Simulation summary

α-quartz SiO2 (P3221), Ir on Si's site by r²SCAN with HSE06 band edges (remark: a further charge may be stable) -> lowest stable charge state q -4 e
hafnium monosilicide (Pnma), 0.2 at% Hf above stoichiometry by RPBE + transition-state theory with r²SCAN vibrations (remark: the same calculation in r2SCAN missed its lab check on diffusion in compounds; a lower path may exist) -> diffusion activation energy Q in the a direction at 300 °C for net transport of entire formula units (not tracer diffusion) 3.19 eV, log10 of the mass-transport (not tracer) diffusion coefficient of whole formula units in cm²/s at 100 °C along the a axis -47.8, log10 of the mass-transport (not tracer) diffusion coefficient of whole formula units in cm²/s at 300 °C along the a axis -32.2, log10 of the mass-transport (not tracer) diffusion coefficient of whole formula units in cm²/s at 400 °C along the a axis -28.1